Computed values

Within DFT (r2SCAN), tetragonal Zr4NbNi4P4 (I4/m) is found to have a bulk modulus of 187 GPa.

hexagonal Sc3CdC2 (P6_3/mmc) was studied in DFT (r2SCAN), where its modulus of rigidity (G) equals 28 GPa and its Young's modulus (Y) equals 74 GPa.

Within hybrid DFT (HSE06), monoclinic LaGd7Mo12O48 (Cm) is found to have a bandgap calculated with spin–orbit coupling (SOC) of 5.07 eV.

orthorhombic SrLaPt (Pmmn) was studied in r2SCAN+rVV10, where its formation energy equals -0.80 eV/atom.